{"compound": "B20 CoSi", "space_group": "P213", "system": "Cd on Co's site", "method": "RPBE", "remark": "not checked against measurements", "relaxation volume ΔV_rel [Å³]": 12.8, "strain derivative of the formation energy under tensile biaxial strain in the (001) plane [meV/%]": -199, "∂E_form/∂ε for [100] uniaxial loading with free lateral relaxation, tensile strain positive [meV/%]": -71}
{"compound": "wurtzite BeO", "space_group": "P63mc", "system": "Cu on Be's site next to a vacancy of Be, in the lowest form on its migration path", "method": "r²SCAN", "remark": "a rival form or path lies close; not checked against measurements", "V_rel (q = -2, E_F = VBM) [Å³]": 12.8, "relaxation volume in charge state -2 with the Fermi level at the conduction band minimum [Å³]": -3.0}